Simulation summary

r²SCAN predicts that BaMn2N2 (space group I4/mmm) has a maximum local magnetic moment of 3.28 μB, a volume magnetization μ_0M of 0.00 T and an energy change from FM to the most stable non-FM ordering of -669.8 meV per magnetic atom.
r²SCAN gives Co3Ga2 (space group I4/mmm) (remark: the magnetic order is undecided) a maximum local magnetic moment of 1.76 μB, a volume magnetization μ_0M of 0.55 T, a magnitude of the spin polarization at the Fermi level of 60 % and an energy change from FM to the most stable non-FM ordering of -3 meV per magnetic atom.
r²SCAN predicts that IrSiO4 (space group Pmma) (remark: the magnetic order is undecided) has a maximum local magnetic moment of 0.12 μB, a volume magnetization μ_0M of 0.00 T, a magnitude of the spin polarization at the Fermi level of 0.00 % and an energy change from FM to the most stable non-FM ordering of -3 meV per magnetic atom.
HSE06 gives LiMg8Mn2ScV3O15 (space group Cm) a maximum local magnetic moment of 4.16 μB, a volume magnetization μ_0M of 0.00 T and an energy change from FM to the most stable non-FM ordering of -138 meV per magnetic atom.